At the r²SCAN level, an O atom (bonded to 3 In and 1 Zn; 3.41 Å from the defect) at an O vacancy holding one H (charge +1; as H on metal; the missing O was bonded to 2 In and 2 Zn; nearest metals Zn at 2.0 Å, In at 2.3 Å, In at 2.3 Å, Zn at 3.0 Å and Zn at 3.1 Å) in a-In–Ga–Zn–O with cation ratio In:Ga:Zn = 2:1:3 (remark: such values missed their lab check; a learned potential made the glass) shows a NQCC C_Q for ¹⁷O of 2.17 MHz and an electric field gradient asymmetry parameter of 0.77.

At the LAK on r2SCAN geometries level, an O atom (bonded to 3 In; 3.08 Å from the defect) at interstitial H (charge -1; as H on metal; nearest metals Ga at 1.7 Å, In at 1.9 Å, Ga at 3.0 Å, In at 3.2 Å and In at 3.4 Å) in amorphous In-Ga-O with In:Ga = 2:1 (remark: such values missed their lab check; a learned potential made the glass; the structure isn't a minimum in HSE06; usually not the lowest form at this charge) shows a NQCC C_Q for ¹⁷O of 5.00 MHz.

According to HSE06 on r2SCAN geometries, an O atom (bonded to 3 Ga; 2.57 Å from the defect) at interstitial H (charge -1; as H on metal; nearest metals Ga at 1.8 Å, In at 2.0 Å, In at 2.1 Å, Ga at 3.0 Å and Ga at 3.6 Å) in amorphous In-Ga oxide (In:Ga = 1:2) (remark: such values missed their lab check; a learned potential made the glass; usually not the lowest form at this charge) has a NQCC C_Q for ¹⁷O of 5.09 MHz.

At the LAK on r2SCAN geometries level, an O atom (bonded to 3 Ga and 1 Zn; to 2 Ga and 1 Zn without the defect; 3.47 Å from the defect) at interstitial H (charge -1; as a hydroxyl; nearest metals Zn at 2.4 Å, Ga at 2.4 Å, Ga at 2.4 Å, Zn at 2.5 Å and Ga at 2.6 Å) in amorphous Ga-Zn oxide (Ga:Zn = 2:1) (remark: such values missed their lab check; a learned potential made the glass; metals trap two of the electrons; includes a lasting rearrangement of the glass) shows a NQCC C_Q for ¹⁷O of -1.70 MHz.

At the r2SCAN with semicore states level, an O atom (bonded to 1 In and 3 Zn at 1.92 to 2.18 Å) in amorphous In-Ga-Zn oxide (In:Ga:Zn = 1:2:1) (defect-free, quenched sample 7) (remark: such values missed their lab check; a learned potential made the glass) shows a NQCC C_Q for ¹⁷O of -2.51 MHz.

At the r²SCAN level, an O atom (bonded to 1 Ga and 3 Zn; 3.12 Å from the defect) at an O vacancy (charge 0; the missing O was bonded to 1 In, 1 Ga and 2 Zn; nearest metals Zn at 1.6 Å, Zn at 1.7 Å, In at 2.2 Å, Ga at 2.4 Å and Zn at 2.8 Å) in a-In–Ga–Zn–O with cation ratio In:Ga:Zn = 1:3:6 (remark: such values missed their lab check; a learned potential made the glass) shows a NQCC C_Q for ¹⁷O of -3.22 MHz and an electric field gradient asymmetry parameter of 0.52.

According to LAK on r2SCAN geometries, an O atom (bonded to 1 In and 3 Zn at 1.98 to 2.10 Å) in amorphous In-Zn-O with In:Zn = 1:5 (defect-free, quenched sample 5) (remark: such values missed their lab check; a learned potential made the glass; the sign means little, as η is near 1) has a NQCC C_Q for ¹⁷O of 3.00 MHz.

According to r2SCAN with semicore states, an O atom (bonded to 3 In and 1 Zn at 1.95 to 2.22 Å) in amorphous In-Ga-Zn oxide (In:Ga:Zn = 2:1:1) (defect-free, quenched sample 8) (remark: such values missed their lab check; a learned potential made the glass) has a NQCC C_Q for ¹⁷O of -2.99 MHz.

At the LAK on r2SCAN geometries level, an O atom (bonded to 1 In and 2 Ga; to 1 In and 3 Ga without the defect; 2.04 Å from the defect) at interstitial H (charge -1; as a hydroxyl; nearest metals Ga at 2.4 Å, Ga at 2.6 Å, Ga at 2.7 Å, Ga at 2.7 Å and Ga at 2.8 Å) in amorphous In-Ga oxide (In:Ga = 1:5) (remark: such values missed their lab check; a learned potential made the glass; metals trap two of the electrons, and in HSE06 such forms are almost never as stable as charge +1) shows a NQCC C_Q for ¹⁷O of 3.71 MHz.

At the HSE06 on r2SCAN geometries level, an O atom (of a hydroxyl; neighbours Zn at 1.98 Å (which has 4 O), Zn at 2.15 Å (4 O), In at 2.16 Å (5 O); H at 0.979 Å; 0.98 Å from the defect) at interstitial H (charge -1; as a hydroxyl; nearest metals Zn at 2.3 Å, Zn at 2.4 Å, Zn at 2.5 Å, In at 2.9 Å and Zn at 2.9 Å) in a-In–Ga–Zn–O with cation ratio In:Ga:Zn = 5:1:6 (remark: such values missed their lab check; a learned potential made the glass; it may ionize in a larger cell; metals trap two of the electrons, and in HSE06 such forms are almost never as stable as charge +1; includes a lasting rearrangement of the glass) shows a NQCC C_Q for ¹⁷O of -5.76 MHz and an electric field gradient asymmetry parameter of 0.65.

At the LAK on r2SCAN geometries level, an O atom (bonded to 3 In and 1 Ga; 3.05 Å from the defect) at an O vacancy holding two H (charge 0; as two H on metals; the missing O was bonded to 3 In and 1 Zn; nearest metals In at 2.0 Å, Zn at 2.1 Å, In at 2.2 Å, In at 2.3 Å and Zn at 3.6 Å) in amorphous In-Ga-Zn oxide (In:Ga:Zn = 2:1:2) (remark: such values missed their lab check; a learned potential made the glass) shows a NQCC C_Q for ¹⁷O of -3.83 MHz.

At the r2SCAN with semicore states level, an O atom (bonded to 1 In and 2 Zn at 1.82 to 2.14 Å) in amorphous In-Ga-Zn oxide (In:Ga:Zn = 1:1:2) (defect-free, quenched sample 8) (remark: such values missed their lab check; a learned potential made the glass) shows a NQCC C_Q for ¹⁷O of 3.83 MHz.

According to LAK on r2SCAN geometries, an O atom (bonded to 2 In and 1 Ga; to 3 In and 1 Ga without the defect; 3.18 Å from the defect) at interstitial H (charge -1; as a hydroxyl; nearest metals In at 2.6 Å, In at 2.7 Å, In at 2.7 Å, In at 2.8 Å and In at 2.9 Å) in a-In–Ga–Zn–O with cation ratio In:Ga:Zn = 2:3:1 (remark: such values missed their lab check; a learned potential made the glass; it may ionize in a larger cell; metals trap two of the electrons, and in HSE06 such forms are almost never as stable as charge +1; includes a lasting rearrangement of the glass; the sign means little, as η is near 1) has a NQCC C_Q for ¹⁷O of 4.47 MHz.

At the r²SCAN level, an O atom (bonded to 1 In, 1 Ga and 1 Zn; 3.92 Å from the defect) at interstitial H (charge +1; as a hydroxyl; nearest metals Zn at 2.4 Å, Zn at 2.5 Å, In at 2.6 Å, Ga at 2.6 Å and Ga at 2.8 Å) in a-In–Ga–Zn–O with cation ratio In:Ga:Zn = 4:1:1 (remark: such values missed their lab check; a learned potential made the glass) shows a NQCC C_Q for ¹⁷O of 5.22 MHz and an electric field gradient asymmetry parameter of 0.21.

According to r²SCAN, an O atom (bonded to 2 In and 1 Zn; 3.79 Å from the defect) at an O vacancy with one H 3.4 Å away (charge -1; as H on metal; the missing O was bonded to 2 Ga and 2 Zn; the metals nearest to the vacant site are Zn at 1.3 Å, Zn at 1.6 Å, Ga at 2.3 Å, In at 2.8 Å and Ga at 3.2 Å) in a-InGaZnO4 cooled at a rate of 3 × 10¹² K/s (remark: such values missed their lab check; a learned potential made the glass; it may ionize in a larger cell; metals trap two of the electrons, and in HSE06 such forms are almost never as stable as charge +1) has a NQCC C_Q for ¹⁷O of 4.74 MHz and an electric field gradient asymmetry parameter of 0.84.

At the HSE06 on r2SCAN geometries level, an O atom (of a hydroxyl; neighbours Ga at 1.97 Å (which has 5 O), In at 2.13 Å (4 O), In at 2.60 Å (6 O); H at 0.988 Å; 0.99 Å from the defect) at interstitial H (charge +1; as a hydroxyl; nearest metals Ga at 2.5 Å, In at 2.6 Å, In at 2.9 Å, In at 3.0 Å and In at 3.1 Å) in amorphous In-Ga-O with In:Ga = 3:1 (remark: such values missed their lab check; a learned potential made the glass; the sign means little, as η is near 1) shows a NQCC C_Q for ¹⁷O of -5.22 MHz and an electric field gradient asymmetry parameter of 0.91.

At the HSE06 on r2SCAN geometries level, an O atom (bonded to 3 In; 2.69 Å from the defect) at an O vacancy (charge +2; the missing O was bonded to 2 In and 2 Zn; nearest metals Zn at 2.1 Å, In at 2.4 Å, Zn at 2.5 Å, In at 2.7 Å and In at 3.2 Å) in amorphous In-Zn-O with In:Zn = 2:1 (remark: such values missed their lab check; a learned potential made the glass) shows a NQCC C_Q for ¹⁷O of 5.46 MHz.

According to LAK on r2SCAN geometries, an O atom (bonded to 3 Ga at 1.82 to 1.95 Å) in amorphous Ga2O3 (defect-free, quenched sample 5) (remark: such values missed their lab check; a learned potential made the glass) has a NQCC C_Q for ¹⁷O of 6.15 MHz.

According to r2SCAN with semicore states, an O atom (bonded to 3 Ga at 1.87 to 1.92 Å) (the lower in coupling of 2 such) in amorphous Ga-Zn-O with Ga:Zn = 5:1 (defect-free, quenched sample 5) (remark: such values missed their lab check; a learned potential made the glass) has a NQCC C_Q for ¹⁷O of 5.28 MHz.

At the r²SCAN level, an O atom (bonded to 4 In; 2.93 Å from the defect) at an O vacancy holding one H (charge +1; as H on metal; the missing O was bonded to 3 In; nearest metals In at 2.1 Å, In at 2.3 Å, In at 2.4 Å, Zn at 3.1 Å and In at 3.8 Å) in amorphous In-Zn-O with In:Zn = 5:1 (remark: such values missed their lab check; a learned potential made the glass) shows a NQCC C_Q for ¹⁷O of 3.38 MHz and an electric field gradient asymmetry parameter of 0.70.

According to r²SCAN, an O atom (bonded to 4 In; 2.99 Å from the defect) at an O vacancy (charge +2; the missing O was bonded to 3 In; nearest metals In at 2.4 Å, In at 2.5 Å, In at 3.0 Å, Zn at 3.1 Å and In at 3.2 Å) in amorphous In-Ga-Zn oxide (In:Ga:Zn = 3:1:1) (remark: such values missed their lab check; a learned potential made the glass) has a NQCC C_Q for ¹⁷O of -3.33 MHz and an electric field gradient asymmetry parameter of 0.65.

At the r²SCAN level, an O atom (of a hydroxyl; neighbours In at 2.22 Å (which has 6 O), In at 2.24 Å (4 O), In at 2.46 Å (6 O); H at 1.004 Å; 1.0 Å from the defect) at interstitial H (charge -1; as a hydroxyl; nearest metals In at 2.5 Å, In at 2.6 Å, In at 2.7 Å, In at 2.8 Å and In at 2.9 Å) in In2O3 in the amorphous state (remark: such values missed their lab check; a learned potential made the glass; it may ionize in a larger cell; metals trap two of the electrons, and in HSE06 such forms are almost never as stable as charge +1; includes a lasting rearrangement of the glass) shows a NQCC C_Q for ¹⁷O of -3.66 MHz and an electric field gradient asymmetry parameter of 0.23.

At the HSE06 on r2SCAN geometries level, an O atom (bonded to 1 Ga and 2 Zn; 2.68 Å from the defect) at interstitial H (charge -1; as H on metal; nearest metals Zn at 1.7 Å, Ga at 1.8 Å, Zn at 3.1 Å, Zn at 3.2 Å and Ga at 3.2 Å) in amorphous Ga-Zn-O with Ga:Zn = 1:1 (remark: such values missed their lab check; a learned potential made the glass; usually not the lowest form at this charge) shows a NQCC C_Q for ¹⁷O of 4.48 MHz.

According to LAK on r2SCAN geometries, an O atom (bonded to 1 In and 2 Ga; 3.69 Å from the defect) at interstitial H (charge +1; as a hydroxyl; nearest metals Ga at 2.3 Å, Ga at 2.4 Å, Ga at 2.7 Å, Ga at 2.8 Å and In at 2.9 Å) in amorphous In-Ga-O with In:Ga = 1:1 (remark: such values missed their lab check; a learned potential made the glass) has a NQCC C_Q for ¹⁷O of 5.10 MHz.

According to r²SCAN, an O atom (bonded to 2 In and 1 Ga; to 2 In, 1 Ga and 1 Zn without the defect; 3.08 Å from the defect) at an O vacancy with one H 2.6 Å away (charge -1; as H on metal; the missing O was bonded to 3 In; the metals nearest to the vacant site are In at 1.9 Å, In at 2.2 Å, In at 2.3 Å, In at 2.9 Å and Zn at 3.2 Å) in a-In–Ga–Zn–O with cation ratio In:Ga:Zn = 10:1:1 (remark: such values missed their lab check; a learned potential made the glass; it may ionize in a larger cell; metals trap two of the electrons, and in HSE06 such forms are almost never as stable as charge +1) has a NQCC C_Q for ¹⁷O of 4.14 MHz and an electric field gradient asymmetry parameter of 0.82.

According to HSE06 on r2SCAN geometries, an O atom (bonded to 1 In, 2 Ga and 1 Zn; to 1 In and 2 Ga without the defect; 3.96 Å from the defect) at an O vacancy holding two H (charge +2; as one H on metal and a hydroxyl; the missing O was bonded to 2 Ga and 1 Zn; nearest metals Ga at 1.8 Å, Ga at 1.9 Å, Zn at 2.6 Å, Ga at 2.9 Å and Ga at 3.7 Å) in a-In–Ga–Zn–O with cation ratio In:Ga:Zn = 1:4:1 (remark: such values missed their lab check; a learned potential made the glass) has a NQCC C_Q for ¹⁷O of 1.96 MHz.

According to LAK on r2SCAN geometries, an O atom (bonded to 1 In, 1 Ga and 2 Zn; 3.75 Å from the defect) at interstitial H (charge +1; as a hydroxyl; nearest metals Ga at 2.3 Å, Ga at 2.4 Å, Zn at 2.5 Å, Zn at 2.9 Å and Ga at 3.1 Å) in amorphous In-Ga-Zn oxide (In:Ga:Zn = 1:3:2) (remark: such values missed their lab check; a learned potential made the glass; includes a lasting rearrangement of the glass) has a NQCC C_Q for ¹⁷O of 2.34 MHz.

According to r²SCAN, an O atom (bonded to 1 In, 1 Ga and 2 Zn; 1.63 Å from the defect) at an O vacancy (charge +2; the missing O was bonded to 1 Ga and 3 Zn; nearest metals Ga at 1.8 Å, Zn at 2.0 Å, Zn at 2.3 Å, Zn at 2.5 Å and Ga at 2.9 Å) in a-In–Ga–Zn–O with cation ratio In:Ga:Zn = 1:1:4 (remark: such values missed their lab check; a learned potential made the glass) has a NQCC C_Q for ¹⁷O of 1.75 MHz and an electric field gradient asymmetry parameter of 0.76.

According to LAK on r2SCAN geometries, an O atom (bonded to 2 In and 2 Ga at 1.89 to 2.21 Å) in amorphous In-Ga-Zn oxide (In:Ga:Zn = 3:2:1) (defect-free, quenched sample 6) (remark: such values missed their lab check; a learned potential made the glass) has a NQCC C_Q for ¹⁷O of 2.01 MHz.

According to r²SCAN, an O atom (bonded to 2 In and 2 Zn; 3.30 Å from the defect) at interstitial H (charge -1; as H on metal; nearest metals Zn at 1.7 Å, Zn at 1.8 Å, Zn at 2.4 Å, Zn at 3.0 Å and Zn at 3.3 Å) in amorphous In-Zn oxide (In:Zn = 1:3) (remark: such values missed their lab check; a learned potential made the glass; it may ionize in a larger cell; usually not the lowest form at this charge) has a NQCC C_Q for ¹⁷O of 2.02 MHz and an electric field gradient asymmetry parameter of 0.40.

According to LAK on r2SCAN geometries, an O atom (bonded to 2 Ga and 1 Zn at 1.85 to 1.97 Å) in amorphous Ga-Zn-O with Ga:Zn = 1:2 (defect-free, quenched sample 6) (remark: such values missed their lab check; a learned potential made the glass) has a NQCC C_Q for ¹⁷O of 4.52 MHz.

According to LAK on r2SCAN geometries, an O atom (bonded to 1 In and 3 Zn at 1.93 to 2.11 Å) (the higher in coupling of 2 such) in amorphous In-Zn-O with In:Zn = 1:1 (defect-free, quenched sample 5) (remark: such values missed their lab check; a learned potential made the glass) has a NQCC C_Q for ¹⁷O of -1.40 MHz.